* perovskite BaSnO3, O-site S (SO), 16.7% S: AM05 theoretical maximum gap around the Fermi energy 0.562 eV, theoretical occupied-unoccupied gap 0.562 eV [measured: undoped BaSnO3 (perovskite, Pm-3m): band gap = 3.1 eV]
* SbSeCl (P21/m, No. 11): rVV10 Voigt–Reuss–Hill shear modulus 11.31 GPa, Young's modulus E in the Hill approximation 29.33 GPa, Poisson's ratio (Hill) 0.297